Computed values

orthorhombic Lu2Si2Zn (Immm) / DFT-HSE06 / elastic Debye temperature θ_D: 345.8 K
cubic Fe3Ta (Fm-3m) / PET-OMat-S (machine-learned potential) / elastic Debye temperature θ_D: 352.0 K